Calculated properties

orthorhombic silicon monotelluride (#36), uniaxial [001] strain of +1.5% | TASK | reciprocal of the direction-averaged inverse hole effective mass: 0.677 m₀